Simulation summary

Formula & Symmetry & Theory & Result \\
\hline
La11Pd4Ga9 & Cmmm & DFT (r2SCAN) & states at the Fermi level per eV per atom of its element (La 5d) 0.63; states at the Fermi level per eV per atom of its element (La 4f) 0.096; states at the Fermi level per eV per atom of its element (Pd 4d) 0.11; states at the Fermi level per eV per atom of its element (Ga 4s) 0.027; states at the Fermi level per eV per atom of its element (Ga 4p) 0.39 \\
Hf2CoCuSn2 & P3m1 & DFT (r2SCAN) & states at the Fermi level per eV per atom of its element (Hf 5d) 0.14; states at the Fermi level per eV per atom of its element (Co 3d) 0.28; states at the Fermi level per eV per atom of its element (Cu 3d) 0.013; states at the Fermi level per eV per atom of its element (Sn 5s) 0.002; states at the Fermi level per eV per atom of its element (Sn 5p) 0.034 \\